PbBi2S4 in R-3m was studied in r2SCAN+rVV10+SOC, where its computed band gap Eg equals 0.40 eV.